{"formula": "VPt3", "sg": "Pm-3m", "case": "Sc substituting for Pt, 1 in 24", "xc": "HSE06", "electronic density of states near the Fermi level (within about 0.4 eV) [states/eV per atom]": 0.392, "spin polarization near the Fermi level [%]": 27.48, "total spin magnetic moment of the cell [μB]": 12.95, "largest on-site spin moment [μB]": 1.918}
{"formula": "BaCu₄P₂", "sg": "R3̄m, rhombohedral", "case": "Pb_Cu (6-fold site), 1 in 16", "xc": "vdW-DF3-opt2", "electronic density of states near the Fermi level (within about 0.4 eV) [states/eV per atom]": 0.247}
{"formula": "Na2NiH4", "sg": "I4/mmm", "case": "neutral Li interstitial, 35-atom cell", "xc": "LDA", "electronic density of states near the Fermi level (within about 0.4 eV) [states/eV per atom]": 0.165}
{"formula": "Ni₃Al₂", "sg": "Fdd2, orthorhombic", "case": "Pt_Ni (site 1 of 2), 1 in 18", "xc": "LDA", "electronic density of states near the Fermi level (within about 0.4 eV) [states/eV per atom]": 0.612}
{"formula": "LaFe₂Ga₉", "sg": "P6/mmm, hexagonal", "case": "Vac_Fe[0], 24-atom cell", "xc": "PBEsol", "electronic density of states near the Fermi level (within about 0.4 eV) [states/eV per atom]": 0.431}
{"formula": "MoNi2", "sg": "P6/mmm", "case": "Fe substituting for Ni, 1 in 24", "xc": "r2SCAN", "electronic density of states near the Fermi level (within about 0.4 eV) [states/eV per atom]": 0.883, "spin polarization near the Fermi level [%]": -14.37, "total spin magnetic moment of the cell [μB]": 5.47, "largest on-site spin moment [μB]": 3.060}
{"formula": "La₂Ag₂O₅", "sg": "C2/m, monoclinic", "case": "Hg_Ag, 1 in 8", "xc": "HSE06", "electronic density of states near the Fermi level (within about 0.4 eV) [states/eV per atom]": 0.124}
{"formula": "Hf3CdHg2Ga6", "sg": "C2/m", "xc": "PBEsol", "electronic density of states near the Fermi level (within about 0.4 eV) [states/eV per atom]": 0.330, "formation energy referenced to the P4/mmm phases of HfHgGa₂ and HfCdGa₂ [meV/atom]": -0.163}
{"formula": "W3Mo4", "sg": "I4/mmm", "case": "neutral W vacancy (next to 4 Mo and 4 W), 35-atom cell", "xc": "r²SCAN+SOC", "electronic density of states near the Fermi level (within about 0.4 eV) [states/eV per atom]": 0.527}
{"formula": "WAl5", "sg": "P6322", "xc": "HSE12s", "electronic density of states near the Fermi level (within about 0.4 eV) [states/eV per atom]": 0.160}
{"formula": "PtAl5", "sg": "I4/mcm", "xc": "r2SCAN", "electronic density of states near the Fermi level (within about 0.4 eV) [states/eV per atom]": 0.219}
{"formula": "Y₂Cu₄AlGe₃", "sg": "C222, orthorhombic", "xc": "PBEsol", "electronic density of states near the Fermi level (within about 0.4 eV) [states/eV per atom]": 0.315}